DFT results

MoMnSi (space group P-62m, #189) was studied in r²SCAN, where its Mo 4d contribution to N(EF) in states per eV per Mo atom equals 0.51, its Mn 3d contribution to N(EF) in states per eV per Mn atom equals 0.36 and its Si 3p contribution to N(EF) in states per eV per Si atom equals 0.062.
Within r²SCAN, BiPdIrO6 (space group P42nm, #102) is found to have a Bi 6s contribution to N(EF) in states per eV per Bi atom of 0.080, a Bi 6p contribution to N(EF) in states per eV per Bi atom of 0.034, a Pd 4d contribution to N(EF) in states per eV per Pd atom of 0.60, an Ir 5d contribution to N(EF) in states per eV per Ir atom of 0.51 and an O 2p contribution to N(EF) in states per eV per O atom of 0.15.
Within r²SCAN, Ba2Pd3Zn (space group Pmm2, #25) is found to have a Ba 5d contribution to N(EF) in states per eV per Ba atom of 0.41, a Pd 4d contribution to N(EF) in states per eV per Pd atom of 0.22 and a Zn 3d contribution to N(EF) in states per eV per Zn atom of 0.008.
CrIr2Pd (space group R-3m, #166) was studied in r²SCAN, where its Cr 3d contribution to N(EF) in states per eV per Cr atom equals 0.56, its Ir 5d contribution to N(EF) in states per eV per Ir atom equals 0.82 and its Pd 4d contribution to N(EF) in states per eV per Pd atom equals 0.86.
CuZn2Ga (space group P4/mmm, #123) was studied in r²SCAN, where its Cu 3d contribution to N(EF) in states per eV per Cu atom equals 0.095, its Zn 3d contribution to N(EF) in states per eV per Zn atom equals 0.011, its Ga 4s contribution to N(EF) in states per eV per Ga atom equals 0.076 and its Ga 4p contribution to N(EF) in states per eV per Ga atom equals 0.44.
YPt6In (space group P4/mmm, #123) was studied in r²SCAN, where its Y 4d contribution to N(EF) in states per eV per Y atom equals 0.15, its Pt 5d contribution to N(EF) in states per eV per Pt atom equals 0.82, its In 5s contribution to N(EF) in states per eV per In atom equals 0.022 and its In 5p contribution to N(EF) in states per eV per In atom equals 0.17.
CaIn3Sn (space group Cmcm, #63) was studied in r²SCAN, where its Ca 3d contribution to N(EF) in states per eV per Ca atom equals 0.26, its In 5s contribution to N(EF) in states per eV per In atom equals 0.11, its In 5p contribution to N(EF) in states per eV per In atom equals 0.24, its Sn 5s contribution to N(EF) in states per eV per Sn atom equals 0.047 and its Sn 5p contribution to N(EF) in states per eV per Sn atom equals 0.38.
MgIr2Zn3Si2 (space group P3m1, #156) was studied in r²SCAN, where its Ir 5d contribution to N(EF) in states per eV per Ir atom equals 0.21, its Zn 3d contribution to N(EF) in states per eV per Zn atom equals 0.006 and its Si 3p contribution to N(EF) in states per eV per Si atom equals 0.24.